Simulation summary

| crystal | symmetry | case | theory | remark | result |
|---|---|---|---|---|---|
| BAs | - | Mg_i diffusion, zinc-blende, q = +2 | RPA+ on HSE06's orbitals | this method missed its lab check | three-dimensional diffusion barrier 2.10 eV |
| cubic SnBaO3 | Pm-3m | oxygen vacancy hopping, ion charge: -2, path: the easiest | HSE06 on a learned potential's paths | - | activation energy for migration 0.79 eV |
| Si3N4 | - | Zr_i diffusion, β-phase, q = +2, unpaired electrons: 2 | HSE06 hybrid DFT | this method missed its lab check | migration barrier along [0 0 1] 0.78 eV |
| orthorhombic inverse perovskite Sr3SiO | - | Sr_i diffusion, ion charge: 2, path: the easiest | HSE06 on a learned potential's paths | - | activation energy for migration 0.17 eV |